Compound; Space group; Theory; Remark; Relative energy E_rel (reference: Pbca structure) [meV per atom]
anatase TiO2; #141; PBE; doubtful: it includes the strain energy of another functional's geometry; -15.32